Computed values

a single Rh adatom on the Rh_0.75Cr_0.25 surface alloy on Rh(111) (alloyed in the top layer only) was studied in PBEsol (remark: the added element's arrangement is assumed), where its nearest-neighbour distance to Rh at the saddle point for the most facile hop equals 2.39 Å, its Δz from the clean surface's topmost atom, at the saddle point of the hop with the lowest activation energy equals 1.90 Å, its QTAIM (Bader) charge at the saddle point of the lowest-barrier hop equals -0.09 e and its unsigned Hirshfeld spin moment of the adatom in the transition state for the easiest hop equals 0.11 μB.